Simulation summary

r²SCAN+rVV10//rev-vdW-DF2 run on Ru(PhEt)(chd) adsorbed on Ru(10-15) precovered with 1.2 PhEt per nm², 1.69 nm² cell, PhEt: ethylbenzene, chd: 1,3-cyclohexadiene (remark: the same calculation in rev-vdW-DF2 missed its lab check on clean surfaces; an adsorbate's ring lies on the surface, and has nearly left its metal; a bond is so stretched that an adsorbate may be little more than its pieces; an adsorbed state may be short-lived) finished: E_ads − E_ads(clean surface), positive if weaker = 0.36 eV
r²SCAN+rVV10//rev-vdW-DF2 run on HCOOH adsorbed on Rh(111) precovered with 3.0 CH2CHCH2 per nm², 1.01 nm² cell (remark: the same calculation in rev-vdW-DF2 missed its lab check on clean surfaces; an adsorbed state may be short-lived; the slab's lower magnetic state isn't used) finished: E_ads − E_ads(clean surface), positive if weaker = 0.11 eV
rev-vdW-DF2 run on SiH3SiH2 adsorbed on Si-terminated NbSi2(10-12) precovered with 7.8 CH3 per nm², 1.53 nm² cell (remark: this method missed its lab check on clean surfaces; the surface itself rearranges; the layer rearranges into a higher form than its reference, and a lower one may exist; an adsorbed state may be short-lived; may include a further rebuilding of the surface; the clean surface was searched harder than the layer) finished: E_ads − E_ads(clean surface), positive if weaker = 1.00 eV
r²SCAN+rVV10//rev-vdW-DF2 run on Co(CO)3(NO)(ads) on CoSi2(111) (Si-term., 3.6 CO/nm² preadsorbed), cell cross-section 1.12 nm^2 (remark: the same calculation in rev-vdW-DF2 missed its lab check on clean surfaces; it binds differently on the clean surface) finished: E_ads − E_ads(clean surface), positive if weaker = -0.37 eV
RPBE//rev-vdW-DF2 run on SiH4 adsorbed on Si-terminated IrSi(011) (axes b < a < c) precovered with 8.9 Cl per nm², cell cross-section 1.57 nm^2 (remark: the same calculation in rev-vdW-DF2 missed its lab check on clean surfaces; an adsorbed state may be short-lived) finished: E_ads − E_ads(clean surface), positive if weaker = -0.05 eV
RPBE//rev-vdW-DF2 run on MoCp(CO)2(NO) adsorbed on Mo(321) precovered with 6.6 CO per nm², 1.67 nm² cell (remark: the same calculation in rev-vdW-DF2 missed its lab check on clean surfaces; it may split as it lands) finished: E_ads − E_ads(clean surface), positive if weaker = 1.77 eV
rev-vdW-DF2 run on SiH2Cl adsorbed on Co/Si-terminated CoSi(100) precovered with 3.2 Me-amd per nm², 1.56 nm² cell, Me-amd: N,N'-dimethylacetamidinate (remark: this method missed its lab check on clean surfaces; the layer has a lower arrangement that the search missed; the clean surface's cell may differ in width) finished: E_ads − E_ads(clean surface), positive if weaker = 0.74 eV
r²SCAN+rVV10//rev-vdW-DF2 run on Si2H6 adsorbed on CsCl-type RuSi(110), Ru/Si termination, F precoverage 12.3 nm⁻², cell cross-section 0.97 nm^2 (remark: the same calculation in rev-vdW-DF2 missed its lab check on clean surfaces; the surface itself rearranges; the layer rearranges into a lower form than its reference; an adsorbed state may be short-lived; it may split as it lands; an adsorbate has partly split; the layer has a lower arrangement that the search missed; may include a further rebuilding of the surface; it binds differently on the clean surface) finished: E_ads − E_ads(clean surface), positive if weaker = 2.68 eV
RPBE//rev-vdW-DF2 run on N2H4 adsorbed on Ir(111) precovered with 1.9 hfac per nm², 1.61 nm² cell, hfac: hexafluoroacetylacetonate (remark: the same calculation in rev-vdW-DF2 missed its lab check on clean surfaces; the clean surface's cell may differ in width) finished: E_ads − E_ads(clean surface), positive if weaker = -0.08 eV
optB88-vdW//rev-vdW-DF2 run on SiH3SiH2 adsorbed on a Ni/Si-terminated NiSi(111) slab already carrying 1.3 iPr-amd per nm², 1.54 nm² cell, iPr-amd: N,N'-diisopropylacetamidinate (remark: the same calculation in rev-vdW-DF2 missed its lab check on clean surfaces; the clean surface's cell may differ in width) finished: E_ads − E_ads(clean surface), positive if weaker = -0.13 eV
RPBE//rev-vdW-DF2 run on CuCl adsorbed on Al-terminated θ-CuAl2(001) precovered with 6.2 C2H5 per nm², 1.46 nm² cell (remark: the same calculation in rev-vdW-DF2 missed its lab check on clean surfaces; the surface itself rearranges; an adsorbed state may be short-lived; the layer has a lower arrangement that the search missed) finished: E_ads − E_ads(clean surface), positive if weaker = 1.27 eV
r²SCAN+rVV10//rev-vdW-DF2 run on atomic H adsorbed on Al-terminated RuAl(100) precovered with 2.5 Me-amd per nm², 1.61 nm² cell, Me-amd: N,N'-dimethylacetamidinate (remark: the same calculation in rev-vdW-DF2 missed its lab check on clean surfaces; the clean surface's cell may differ in width) finished: E_ads − E_ads(clean surface), positive if weaker = -0.23 eV
r²SCAN+rVV10//rev-vdW-DF2 run on SiH3CH3 on Si-terminated tetragonal MoSi2(112) with 1.8 C6H6 nm⁻² preadsorbed, cell cross-section 1.65 nm^2 (remark: the same calculation in rev-vdW-DF2 missed its lab check on clean surfaces; the clean surface's cell may differ in width) finished: E_ads − E_ads(clean surface), positive if weaker = -0.09 eV
optB88-vdW//rev-vdW-DF2 run on SiH3SiH2SiH2 adsorbed on Si-terminated Mo3Si(110) precovered with 3.7 N(CH3)2 per nm², 1.35 nm² cell (remark: the same calculation in rev-vdW-DF2 missed its lab check on clean surfaces; the layer rearranges into a higher form than its reference, and a lower one may exist; an adsorbate has partly split; the search may have missed a lower arrangement of the layer) finished: E_ads − E_ads(clean surface), positive if weaker = 0.26 eV